compound & case & method & remark & molecular adsorption energy (negative if bound) [eV] \\
\hline
Ru(0001), with a quarter layer of O in hcp hollows (2×2) & H2 adsorbed, 1.01 nm² cell & rev-vdW-DF2//r2SCAN+rVV10 & not checked against measurements & -0.54 \\